Formula & Space group & System & Functional & Result \\
\hline
Ta$_2$WMoS$_8$ & Cm & +2.4% biaxial strain in the (001) plane & rev-vdW-DF2 & N(E) within ~0.4 eV of E$_F$ 0.393 states/eV per atom \\
NiCo2AgAl2 & P-4m2 & on the lattice of NiCo2CuAl2 & DFT-LDA & N(E) within ~0.4 eV of E$_F$ 1.163 states/eV per atom; spin polarization ratio near the Fermi energy -60.34 %; largest local magnetic moment (spin contribution) 1.536 Bohr magnetons \\